Simulation summary

W2P3 (space group P-6m2) / rev-vdW-DF2 / formation energy: -0.38 eV per atom
ZnMgLi₂Cs₂S₄ (space group C222) / DFT (PBEsol) / formation energy: -1.30 eV per atom
Cd₄KSb₃ (space group P4/mmm) / DFT (PBEsol) / formation energy: -0.14 eV per atom
GaRu₃ (space group I4/mmm) / LAK (remark: doubtful: it includes the strain energy of another functional's geometry) / formation energy: -0.01 eV per atom
Ag₂SrSi₂ (space group I4/mmm) / r2SCAN+rVV10 (remark: doubtful: it includes the strain energy of another functional's geometry) / formation energy: -0.32 eV per atom
Ba₄SSe₃ (space group P4/mmm) / r2SCAN meta-GGA / formation energy: -2.40 eV per atom
Cd₃PbS₄ (space group Cm) / DFT (PBEsol) / formation energy: -0.54 eV per atom
AlAu₂Sc (space group Fm3̄m) / SCAN / formation energy: -0.94 eV per atom
NbMo5 (space group P4/mmm) / PET-MAD-S 1.6 (machine-learned potential) / formation energy: -0.04 eV per atom
Mg₈SeTe₇ (space group P3m1) / DFT (PBEsol) / formation energy: -0.87 eV per atom
Zn₄Au₂Rh (space group I4/mmm) / OFR2 / formation energy: -0.28 eV per atom
Au₃Pt₂Y (space group Imm2) / DFT-LDA (remark: doubtful: it includes the strain energy of another functional's geometry) / formation energy: -0.58 eV per atom